* Nb (Im-3m), N interstitial defect, 108-atom host supercell: DFT (r2SCAN) maximum principal value of the elastic dipole Pij 12.3 eV